{"compound": "hydroxylated monoclinic HfO2(-111), with 2.3 terminal OH and 2.3 bridging OH per nm²", "system": "band of the Hf-O stretch of OH bonded to two Hf (mixed with the skeletal bend at Hf bonded to three Cl and three O; one mode per cell) at the reacting site before the step O-H* + O-HfCl3* → (O)2HfCl2* + HCl (earlier: HfCl4 binds at O-H and loses Cl as HCl), 1.3 nm² cell", "method": "DFT (PBEsol)", "remark": "such values missed their lab check in r2SCAN+rVV10; less sure, as it couples to atoms that were held", "harmonic wavenumber [cm-1]": 425}
{"compound": "bond scission of adsorbed CF₂C(O)CHC(CF₃)O that gives CF₃C(O)CHC(CF)O* and F* on ruthenium (0001)", "method": "rev-vdW-DF2", "remark": "this method missed its lab check", "activation barrier from the adsorbed reactant [eV]": 0.42}